DFT results

N on O's site in amorphous InGaZnO4 of low density (5.53 g/cm³), charge +1, as N bonded to an O, with O bonded to Zn at 1.96 Å, In at 2.47 Å, and N bonded to Zn at 1.94 Å, Ga at 1.99 Å, In at 2.18 Å by r²SCAN (remark: a learned potential made the glass) → O–N bond distance 1.467 Å, wavenumber of the highest harmonic normal mode of the defect in a frozen host 842 cm⁻¹, q_Bader of that O -0.83 e, q_Bader of that N -0.85 e